compound & case & theory & remark & k$_H$/k$_D$ for the reverse reaction at 125 °C & k$_H$/k$_D$ for the reverse reaction at 400 °C \\
\hline
Ge dangling bond backed by two Si and one Ge near the interface of SiO$_2$ on relaxed Si$_{0.25}$Ge$_{0.75}$(001) & 0.9 Å into the Si0.25Ge0.75 from interface 1, total charge 0, reaction: Ge• + H2O → Ge-OH + H & r2SCAN + harmonic transition-state theory & one path at one site in one model; the released atom ends up bonded, not free; the products have a lower arrangement; only H's modes are counted; no tunnelling; not checked against measurements & 2.2 & 1.7 \\
an O vacancy near the interface of amorphous Al2O3 on amorphous SiO2 & 6.1 Å into the amorphous SiO2 from interface 1, total charge 0, reaction: among the atoms of Si-Si + a free H atom, a step that forms Si-H & r2SCAN + harmonic transition-state theory & one path at one site in one model; a more direct path may be much lower; may include a change elsewhere in the stack; only H's modes are counted; no tunnelling; not checked against measurements & 4.4 & 2.3 \\
missing oxygen atom near the interface of o-HfO$_2$(100) on a-SiO$_2$ & 5.0 Å into the amorphous SiO2 from interface 1, total charge 0, reaction: Si-Si + a free H atom → Si• + H-Si, or a bridge of H & r2SCAN + harmonic transition-state theory & one path at one site in one model; an end point may not be fully relaxed; may include a change elsewhere in the stack; only H's modes are counted; no tunnelling; not checked against measurements & 4.3 & 2.3 \\
a Ge dangling bond (backed by two Si and one Ge) near the interface of SiO2 on relaxed Si0.5Ge0.5(001) & 0.9 Å into the Si0.5Ge0.5 from interface 1, total charge 0, reaction: Ge-H → H in one of that atom's back bonds & r2SCAN + harmonic transition-state theory & one path at one site in one model; the products have a lower arrangement; only H's modes are counted, with one too many at the saddle; no tunnelling; the same calculation in HSE06 missed its lab check & 0.9 & 1.0 \\